Calculated properties

Task: estimate the transition-state theory on HSE06-D3(BJ)//r²SCAN+rVV10 with a CCSD(T) cluster correction result for the reaction O-NbF4* + H2O → O-NbF3(OH)* + HF (co-reactant's ligand exchange; following O-H* + NbF5 → O-NbF4* + HF; the grafted Nb is bonded to one O and one OH of the surface) on hydroxylated α-cristobalite SiO2(101) (single silanols, 4.9 OH/nm²) (calculated in a cell of 1.63 square nanometers) (remark: r2SCAN+rVV10 missed its lab check on barriers; the products lie above the transition state).
Answer: base-10 logarithm of the forward reaction rate (s⁻¹ per vacant site) for the gaseous reactant at 1 Torr and 200 °C 1.0, base-10 logarithm of the forward reaction rate (s⁻¹ per vacant site) for the gaseous reactant at 1 Torr and 300 °C 1.1, base-10 logarithm of the forward reaction rate (s⁻¹ per vacant site) for the gaseous reactant at 1 Torr and 400 °C 1.2, log10(k/s⁻¹) from the adsorbed state at 100 °C 0.8, log10(k/s⁻¹) from the adsorbed state at 200 °C 3.2 and log10(k/s⁻¹) from the adsorbed state at 300 °C 4.7

Q: What does transition-state theory on RPBE//r²SCAN+rVV10 give for the reaction Si3H8(g) → SiH(SiH3)2* + H* (dissociative adsorption; SiH(SiH3)2 goes to the Si adatom and H to the Si rest atom) at an adatom and the nearest rest atom (bare Si and bare Si) on clean Si(111)-2×2 with adatoms (calculated in a cell of 1.54 square nanometers) (remark: r2SCAN+rVV10 missed its lab check on barriers)?
A: The base-10 logarithm of the forward reaction rate (s⁻¹ per vacant site) for the gaseous reactant at 1 Torr and 400 °C is -5.6, the base-10 logarithm of the forward reaction rate (s⁻¹ per vacant site) for the gaseous reactant at 1 Torr and 600 °C is -3.9, the base-10 logarithm of the forward reaction rate (s⁻¹ per vacant site) for the gaseous reactant at 1 Torr and 800 °C is -2.8 and the base-10 logarithm of the forward reaction rate (s⁻¹ per vacant site) for the gaseous reactant at 1 Torr and 1000 °C is -2.1.